DFT results

At the r²SCAN+rVV10 level, layered hexagonal (held flat) ZnO with Li on 25% of the cation sites and Al on 25% of the cation sites (stress-free, one quasi-random Zn24Li12Al12O48 cell) (remark: not checked against measurements) shows a relative energy (wurtzite phase = 0) of 55.1 meV per formula unit.

According to rev-vdW-DF2, an ordered monolayer of the carboxylic acid C7H5F9O2 (R-COOH → RCOO* + ½ H2, R = 1H,1H,2H,2H-perfluorohexyl) on bare Ir(111) (3.14 molecules per nm², 2 per cell) (remark: not checked against measurements; a thicker slab probably binds a little more strongly) has an energy of reaction per attached molecule starting from the unfunctionalised substrate and the gas (negative if downhill) of -1.18 eV and a ΔE$_{rxn}$ per unit area (vs uncoated surface + gas, negative if exothermic) of -3.7 eV/nm².

At the r2SCAN meta-GGA level, the Si$_\text{Ga}$-Be$_\text{Ga}$ complex in monoclinic Ga$_{2}$O$_{3}$ (energetically preferred configuration in each charge state) (remark: not checked against measurements) shows a lowest eigenvalue of the elastic dipole tensor in charge state 0 (positive for lattice expansion) of -17.0 eV, an intermediate eigenvalue of the elastic dipole tensor in charge state 0 (positive for lattice expansion) of -15.4 eV and an elastic dipole tensor, max. principal value (q = 0, > 0 for expansion) of -11.1 eV.

At the r2SCAN meta-GGA level, an O atom (bonded to 1 In and 3 Zn; 3.38 Å from the defect) at an O vacancy (charge +2; the missing O was bonded to 1 In and 2 Zn; nearest metals Zn at 2.0 Å, In at 2.1 Å, Zn at 2.4 Å, Zn at 3.4 Å and Zn at 3.4 Å) in a-InZnO (In:Zn = 1:1) (remark: not checked against measurements; a learned potential made the glass; includes a lasting rearrangement of the glass; without the cell's charged background, about 0.2 eV higher per unit of positive charge; with the core hole its sign may differ) shows an initial-state O 1s core-level shift (CLS) from the mean O binding energy in the defect-free film of 0.49 eV and an O 1s binding energy shift without final-state effects, relative to the same atom in the absence of the defect of 0.39 eV.

At the r2SCAN meta-GGA level, barium-doped Hf$_{0.75}$Zr$_{0.25}$O$_{2}$ in the polar Pca2_1 phase, Ba on 6.25% of cation sites with compensating V_O on 3.12% of O sites (0 GPa, Hf$_{23}$Zr$_{7}$Ba$_{2}$O$_{62}$ quasirandom supercell, single configuration, single domain, 1-axis on the long axis, 3-axis on the polarization vector as defined from cubic fluorite) (remark: not checked against measurements) shows a stiffness tensor element c$_{11}$ of 336 GPa, a stiffness tensor element c$_{22}$ of 333 GPa, a stiffness tensor element c$_{33}$ of 345 GPa, a stiffness tensor element c$_{23}$ of 108 GPa, a stiffness tensor element c$_{13}$ of 97 GPa and a stiffness tensor element c$_{12}$ of 120 GPa.

According to HSE06 hybrid DFT, the P$_\text{i}$ defect in cubic CeO$_{2}$ (remark: a lower state may be missing; r2SCAN misplaces the host's 4f levels; an unsure finite-size correction; the host's gap may be too narrow; this method missed its lab check) has a (4+/5+) level relative to the valence band maximum of 2.61 eV and a (4+/5+) level's depth below the conduction band minimum of 1.02 eV.

At the r2SCAN meta-GGA level, interstitial O in amorphous In-Ga-Zn oxide (In:Ga:Zn = 3:1:2) (at a site where it rests at charge 0 as a peroxide ion, with O bonded to Ga at 1.86 Å, In at 2.27 Å, and O bonded to Zn at 2.02 Å, In at 2.32 Å, Fermi level at the conduction band minimum, against ½O2) (remark: a learned potential made the glass; not checked against measurements, and a related check on crystals missed; a single hole may be bound too weakly; one site in one model) shows an E^f (q = -1) of 0.29 eV.

According to B3LYP-D4/C-PCM, the first intermediate in the aqueous cleavage of the Ge-Ge bond of Ge(OH)3-GeH3 (a cluster model of germanium) by HF with H3O⁺ (3 further explicit waters, etchant at 1 mol/L, its parts already together, associative path; at this point: adduct) has a germanium–germanium separation along the bond to the leaving group of 2.442 Å, a Ge–F distance to the incoming group of 1.823 Å and an angle subtended at the central atom by the added group and the leaving group of 104 °.

At the r²SCAN on r²SCAN+rVV10 geometries level, a C atom (in C10H24N3O3W; bonded to 3 H and N) of the adsorbed product of the step O-W(NtBu)2(NMe2)* + O3 → O-W(NtBu)2(NMeCH2-OOOH)* (earlier: W(NtBu)2(NMe2)2 binds at O-H and loses NMe2 as HNMe2) on α-cristobalite SiO$_{2}$(101) with 4.9 Q³ silanols/nm² (surface coverage 0.61 nm⁻²) (remark: the product may have lower forms) shows a Q$_{Bader}$ of C (ground state) of 0.38 e, a Bader charge on core-ionised C, counting the hole's positive charge of -0.75 e and a Bader electrons gained by the adsorbate upon core-hole creation (overestimates the charge transfer) of 0.09.

At the r2SCAN meta-GGA level, an O atom (bonded to 1 In and 2 Ga at 1.88 to 2.13 Å) in a-InGaO (In:Ga = 1:5) (no defects, quench #4) (remark: such values missed their lab check; a learned potential made the glass) shows a ¹⁷O QCC (C_Q) of -4.15 MHz and an EFG asymmetry parameter η of 0.80.

At the r2SCAN meta-GGA level, the V$_\text{Ga}$-Mg$_\text{Ga}$ complex in wurtzite GaN (net spin moment: 2 μB for charge -2, 1 μB for charge -3) (remark: the pair isn't bound at some charges; from an extrapolated curve; such barriers missed their lab check, and real ones can be far lower) shows a classical electron-capture energy barrier from the crossing of the configuration-coordinate curves, initial charge -2 of 0.02 eV and a classical activation energy for hole capture at charge -3, from the CC diagram of 2.03 eV.

According to r²SCAN+rVV10//rev-vdW-DF2, Al[CH3C(NCH3)2](CH$_{3}$)$_{2}$ adsorbed at the Al-terminated (100) facet of NiAl (Me-amd: N,N'-dimethylacetamidinate) (remark: the same calculation in rev-vdW-DF2 missed its lab check; some starts fell apart, so it may be short-lived) has an adsorption energy, with more negative values meaning stronger binding of -3.34 eV and an energy of formation from Al(s), CH$_{4}$(g), NH$_{3}$(g) and H$_{2}$(g) of 1.92 eV.